When an O vacancy with added 2 H near the interface of Al2O3 on Si(001) (0.2 Å into the amorphous Al2O3 from interface 1, the upper (001) face of Si against Al2O3) is calculated with DFT-HSE06 (remark: one site in one model; not checked against measurements), the binding energy (positive if bound) relative to 2 separate atoms of interstitial H 6.4 Å into the amorphous Al2O3 (Fermi level at mid-gap of Si) is 0.66 eV and the binding energy (positive if bound) relative to 2 separate atoms of interstitial H 6.4 Å into the amorphous Al2O3 (Fermi level at the CBM of Si) is 1.17 eV.